Q: What does r2SCAN+SOC give for Ca5Pt2 (space group C2/c, no. 15)?
A: The density of states N(E) averaged over approximately E_F ± 0.4 eV is 0.528 states/eV per atom.

Task: estimate the r2SCAN+SOC result for the neutral point defect V_Bi in BaPd4Bi2 (space group P42/mnm, no. 136) (supercell size: 28 atoms).
Answer: density of states N(E) averaged over approximately E_F ± 0.4 eV 0.540 states/eV per atom